DFT results

When aqueous [Cr(C6H4O2)(H2O)4]⁺ (octahedral, quartet, ligand bound by 2 phenolic O; ligand, in any protonation state: catecholate) is calculated with B3LYP-D4/C-PCM with 12 explicit outer waters, the mean bond length from Cr to the ligand's phenolic O is 1.951 Å, the mean bond length from Cr to water is 2.026 Å, the number of hydrogen bonds donated to the outer waters is 8 and the number of hydrogen bonds accepted from the outer waters is 5.